DFT results

| Formula | Space group | Method | Highest zone-centre vibrational wavenumber from HSE06, excluding the LO shift [cm^-1] | HSE06 integrated intensity of the strongest infrared band [km/mol per formula unit] | Volume-normalized sum of all IR mode intensities calculated with HSE06 [km/mol per Å³] | HSE06 intensity of the strongest IR band as a share of the total IR intensity [%] |
|---|---|---|---|---|---|---|
| NiCu2SiO5 | C2/m, No. 12 | DFT-HSE06 | 973 | 883 | 50.17 | 17 |